Calculations on monoclinic NbTcO4 (space group C2/m) with r²SCAN yield a magnetic moment per atom of 0.00 Bohr magnetons per atom.
Calculations on hexagonal MnO (space group P6_3/m) with r2SCAN+U yield a magnetic moment per atom of 0.00 Bohr magnetons per atom.
Calculations on triclinic LiFe(AsO4)(OH) (space group P-1) with r2SCAN+rVV10 yield a magnetic moment per atom of 0.00 Bohr magnetons per atom.
With r2SCAN+rVV10, we obtain for LaAlI (space group P-3m1) a magnetic moment per atom of 0.06 Bohr magnetons per atom.
Calculations on orthorhombic AgCrZrS4 (space group Imma) with r²SCAN yield a magnetic moment per atom of 0.00 Bohr magnetons per atom.
Calculations on rhombohedral LiAl2RuO6 (space group R3) with r²SCAN yield a magnetic moment per atom of 0.00 Bohr magnetons per atom.
Calculations on Li2Co2(SO4)3 (space group I222) with r2SCAN+U yield a magnetic moment per atom of 0.00 Bohr magnetons per atom.
Calculations on monoclinic Fr2Sr2BiAs (space group P2_1/m) with r2SCAN+rVV10 yield a magnetic moment per atom of 0.00 Bohr magnetons per atom.
With r²SCAN, we obtain for triclinic NaAu(IO3)4 (space group P1) a magnetic moment per atom of 0.00 Bohr magnetons per atom.
Calculations on LaPaOF5 (space group Amm2) with r²SCAN yield a magnetic moment per atom of 0.12 Bohr magnetons per atom.
Calculations on TlAlSiTe4 (space group P2) with HSEsol yield a magnetic moment per atom of 0.00 Bohr magnetons per atom.
Calculations on CuNb3S6 (space group P6322) with r2SCAN+rVV10 yield a magnetic moment per atom of 0.00 Bohr magnetons per atom.
Calculations on orthorhombic Fe2RuAl6 (space group C222) with r²SCAN yield a magnetic moment per atom of 0.00 Bohr magnetons per atom.
Calculations on orthorhombic TaMo3B2C2 (space group Amm2) with r²SCAN yield a magnetic moment per atom of 0.00 Bohr magnetons per atom.
With r2SCAN+rVV10, we obtain for Li5TlS4 (space group P-3m1) a magnetic moment per atom of 0.00 Bohr magnetons per atom.
With r²SCAN, we obtain for trigonal LiMg2B (space group P-3m1) a magnetic moment per atom of 0.00 Bohr magnetons per atom.
With HSE06, we obtain for monoclinic LuZrTaO6 (space group Cm) a magnetic moment per atom of 0.00 Bohr magnetons per atom.
With r2SCAN+rVV10, we obtain for ZnSc2S4 (space group Fd-3m) a magnetic moment per atom of 0.00 Bohr magnetons per atom.
Calculations on monoclinic Mn2FeO4 (space group C2/c) with r²SCAN yield a magnetic moment per atom of 0.00 Bohr magnetons per atom. When Mn2FeO4 (spinel) is measured, the saturation moment per atom is 0.221 μB.
Calculations on Ba3CrS5 (space group I4/mcm) with PBE yield a magnetic moment per atom of 0.00 Bohr magnetons per atom.
With PBE, we obtain for K3Mn2Sb2As2 (space group P4mm) a magnetic moment per atom of 0.00 Bohr magnetons per atom.
With r²SCAN, we obtain for orthorhombic Y2PtSi3 (space group Fmmm) a magnetic moment per atom of 0.00 Bohr magnetons per atom.
Calculations on tetragonal YPt4Si2 (space group P4_2/mnm) with PBE yield a magnetic moment per atom of 0.00 Bohr magnetons per atom.
With r²SCAN, we obtain for tetragonal LuIrBe (space group P4/nmm) a magnetic moment per atom of 0.00 Bohr magnetons per atom.